{"compound": "orthorhombic Mo2P3F3", "space_group": "Cmmm, #65", "method": "PET-MAD-S 1.6 (machine-learned potential)", "remark": "without LO-TO splitting", "highest-frequency Γ mode without LO–TO splitting [cm⁻¹]": 517}
{"compound": "rhombohedral CaZnO2", "space_group": "R-3m, #166", "system": "pressure: 12 GPa", "method": "PBEsol", "volume per atom [Å³/atom]": 11}